Computed values

BH* + * → B* + H* on Mo(110), with * a surface site by harmonic transition-state theory on RPBE//rev-vdW-DF2 -> log₁₀ of the forward rate constant k_f (s⁻¹) at 200 °C 8.7, log₁₀ of the forward rate constant k_f (s⁻¹) at 300 °C 9.4, log₁₀ of the forward rate constant k_f (s⁻¹) at 400 °C 9.9, 300 °C reverse rate constant per site at unit coverages, log10(k/s⁻¹) 9.5
reaction Ru(C6H6)(chd)* → Ru(cyclo[CCHCHCHCHCH])(chd)* + H* on Ru(0001), chd: 1,3-cyclohexadiene by harmonic transition-state theory on r2SCAN+rVV10//rev-vdW-DF2 (remark: the same calculation in rev-vdW-DF2 missed its lab check on barriers) -> log₁₀ of the forward rate constant k_f (s⁻¹) at 200 °C 6.2, log₁₀ of the forward rate constant k_f (s⁻¹) at 300 °C 7.4, log₁₀ of the forward rate constant k_f (s⁻¹) at 400 °C 8.2, 300 °C reverse rate constant per site at unit coverages, log10(k/s⁻¹) -15.8, log10 of the reaction probability per incident gas molecule at 300 °C 0.0
breakdown of CCHCHCO already adsorbed on rhodium (211) into CHCHC* and CO* by harmonic transition-state theory on RPBE//rev-vdW-DF2 -> log₁₀ of the forward rate constant k_f (s⁻¹) at 200 °C 13.0, log₁₀ of the forward rate constant k_f (s⁻¹) at 300 °C 13.1, log₁₀ of the forward rate constant k_f (s⁻¹) at 400 °C 13.1, 300 °C reverse rate constant per site at unit coverages, log10(k/s⁻¹) -0.3
breakdown of CHCCHCHC already adsorbed on iridium (111) into CCHCHC* and CH* by harmonic transition-state theory on r2SCAN+rVV10//rev-vdW-DF2 (remark: the same calculation in rev-vdW-DF2 missed its lab check on barriers; no saddle, as the path falls straight to the products) -> log₁₀ of the forward rate constant k_f (s⁻¹) at 200 °C 3.2, log₁₀ of the forward rate constant k_f (s⁻¹) at 300 °C 4.9, log₁₀ of the forward rate constant k_f (s⁻¹) at 400 °C 6.1, 300 °C reverse rate constant per site at unit coverages, log10(k/s⁻¹) -1.0
*CF3C(O)2CHC(CF3)O → *CF2C(O)CHC(CF3)(O)O + *F over Cu(111) by harmonic transition-state theory on rev-vdW-DF2 (remark: this method missed its lab check on barriers) -> log₁₀ of the forward rate constant k_f (s⁻¹) at 200 °C 2.5, log₁₀ of the forward rate constant k_f (s⁻¹) at 300 °C 4.4, log₁₀ of the forward rate constant k_f (s⁻¹) at 400 °C 5.7, 300 °C reverse rate constant per site at unit coverages, log10(k/s⁻¹) 9.0
dissociation of adsorbed SiH3F into adsorbed SiH2F and H on Mo/Si-terminated tetragonal MoSi2(110) by harmonic transition-state theory on rev-vdW-DF2 (remark: this method missed its lab check on barriers; it probably has a faster way to split) -> log₁₀ of the forward rate constant k_f (s⁻¹) at 200 °C 12.8, log₁₀ of the forward rate constant k_f (s⁻¹) at 300 °C 12.8, log₁₀ of the forward rate constant k_f (s⁻¹) at 400 °C 12.8, 300 °C reverse rate constant per site at unit coverages, log10(k/s⁻¹) 12.2, log10 of the reaction probability per incident gas molecule at 300 °C 0.0
SiH4* → SiH3* + H* on Si-terminated C54-TiSi2(111) with 7.3 Cl/nm² preadsorbed, surface cell area 1.36 nm² by harmonic transition-state theory on RPBE//rev-vdW-DF2 (remark: the surface itself rearranges; the layer rearranges into a lower form than its reference; the layer has a lower arrangement that the search missed; counts from the reactant's rearranged layer; the top may be too high, as its layer is in a higher form than the reactant's; may include a further rebuilding of the surface; the reactant is unbound in this method, so this means little) -> log₁₀ of the forward rate constant k_f (s⁻¹) at 200 °C 0.6, log₁₀ of the forward rate constant k_f (s⁻¹) at 300 °C 2.4, log₁₀ of the forward rate constant k_f (s⁻¹) at 400 °C 3.6